{"compound": "non-crystalline HfO₂ carrying 6.7 fluorine atoms per nm² of surface", "system": "surface Hf atom (bonded to 3 O and 3 F, and to O of the adsorbate; 2.7 Å below the adsorbate-free surface's top heavy atom) beside intact adsorbed EtOH, coverage 0.84 per nm²", "method": "r2SCAN+rVV10", "remark": "one small patch, and a learned potential made the glass; the surface is metastable, as it has a lower form; a bond of the surface opens", "shortest bond length Hf-O [Å]": 1.97, "longest bond length Hf-O [Å]": 2.04, "shortest bond length Hf-F [Å]": 2.21, "longest bond length Hf-F [Å]": 2.23, "bond length Hf-O (to the adsorbate) [Å]": 2.20}